First-principles data

r²SCAN+rVV10 on rev-vdW-DF2 geometries predicts that an ordered monolayer of the phosphonic acid C12H27O3P (R-PO(OH)2 → RPO3* + H2, R = dodecyl) on bare Cu(111) (remark: not checked against measurements; a small difference, which magnifies errors; at one density or more, the molecules pull a cation off the surface, and may etch it) has an energy change per molecule added on taking the packing density from 4.55 to 5.21 per nm² (negative if energy is released) of -0.7 eV.
r²SCAN+rVV10 on rev-vdW-DF2 geometries predicts that an ordered monolayer of the alkyne C6H10 (R-C≡CH → RCC* + ½ H2, R = butyl) on bare Ir(111) (remark: not checked against measurements; a thicker slab probably binds a little more strongly; a small difference, which magnifies errors) has an energy change per molecule added on taking the packing density from 3.93 to 4.49 per nm² (negative if energy is released) of -1.2 eV and an energy change per molecule added on taking the packing density from 4.49 to 5.24 per nm² (negative if energy is released) of -1.0 eV.